GFN1-xTB (tight binding) gives Si2GeSn (space group P3m1) (+0.75% uniaxial strain along [11-20]) a ΔE vs. the undeformed cell of 0.362 meV atom⁻¹ and a tension-positive uniaxial stress of 0.605 GPa.

PBE predicts that InGaPAs (space group R3m) (+0.75% biaxial strain in the (0001) plane) has a ΔE vs. the undeformed cell of 1.065 meV atom⁻¹ and an average in-plane stress (tensile positive) of 0.962 GPa.

rigid-ion Morse (force field) predicts that Ba2SrZr2SnO9 (space group P3m1) (under biaxial strain of -1% in the (0001) plane) has a ΔE vs. the undeformed cell of 2.757 meV atom⁻¹ and an average in-plane stress (tensile positive) of -3.120 GPa.

MACE-MPA-0 (machine-learned potential) predicts that an atomically thin sheet of BN (boron nitride) (+3% equibiaxial in-plane strain) has a ΔE vs. the undeformed cell of 37.53 meV atom⁻¹ and a mean in-plane stress (σxx + σyy)/2 (negative in compression) of 6.888 N/m.

PET-OMat-S (machine-learned potential) predicts that Cu3Au-type Ni3Pt (under biaxial strain of +0.75% in the (001) plane) has a ΔE vs. the undeformed cell of 1.057 meV atom⁻¹ and an average in-plane stress (tensile positive) of 1.834 GPa.

GFN1-xTB (tight binding) predicts that B2NP (space group R3m) (+1.6% biaxial (11-20) strain at constant perpendicular cell length) has a ΔE vs. the undeformed cell of 8.056 meV atom⁻¹ and an average in-plane stress (tensile positive) of 8.704 GPa.

PET-OMAD-S+D3(BJ) (machine-learned potential) predicts that Bi2Te3 (space group R-3m) (-1.6% biaxial strain in the (0001) plane) has a ΔE vs. the undeformed cell of 2.450 meV atom⁻¹ and an average in-plane stress (tensile positive) of -0.824 GPa.

PET-OMat-S (machine-learned potential) gives the Mn-Ni-Co compound MnNi4Co5 (space group P3m1) ([1-100] axis strained uniaxially by -1.5%) a ΔE vs. the undeformed cell of 1.947 meV atom⁻¹ and a tension-positive uniaxial stress of -3.848 GPa.

PBE+D3(BJ) gives TaMo3S6Se2 (space group Pm) (under biaxial strain of +1% in the (001) plane) a ΔE vs. the undeformed cell of 2.876 meV atom⁻¹ and an average in-plane stress (tensile positive) of 2.450 GPa.

r2SCAN predicts that vanadium ruthenium oxide (VRuO4) (space group Cmmm) ([001] axis strained uniaxially by -2.4%) (remark: doubtful: it includes the strain energy of another functional's geometry) has a ΔE vs. the undeformed cell of 3.741 meV atom⁻¹.

PBEsol predicts that Ga2AlInAs3Sb (space group Pmm2) (-4.5% biaxial strain in the (010) plane) (remark: doubtful) has a ΔE vs. the undeformed cell of 39.29 meV atom⁻¹.

r2SCAN predicts that niobium titanium oxide (NbTi3O8) (space group C2/m) (under biaxial strain of -2.4% in the (100) plane) has a ΔE vs. the undeformed cell of 12.25 meV atom⁻¹ and an average in-plane stress (tensile positive) of -7.392 GPa.

PET-OMat-S (machine-learned potential) gives PbBiFeTiO6 (space group Imm2) (under biaxial strain of +3% in the (001) plane) a ΔE vs. the undeformed cell of 10.78 meV atom⁻¹ and an average in-plane stress (tensile positive) of 4.058 GPa.

PBEsol gives the Mn-Co-Pt compound MnCoPt (space group I4mm) (+1.5% biaxial (100) strain at constant perpendicular cell length) (remark: doubtful) a ΔE vs. the undeformed cell of 6.069 meV atom⁻¹.

PET-MAD-S 1.6 (machine-learned potential) gives lanthanum silver tantalum oxide (LaAgTa2O7) (space group I-4m2) ([110] axis strained uniaxially by +1%) a ΔE vs. the undeformed cell of 0.689 meV atom⁻¹ and a tension-positive uniaxial stress of 1.529 GPa.

rigid-ion Morse (force field) gives ZrGeSi2O8 (space group P2/m) (+2% biaxial (100) strain at constant perpendicular cell length) a ΔE vs. the undeformed cell of 15.30 meV atom⁻¹ and an average in-plane stress (tensile positive) of 12.11 GPa.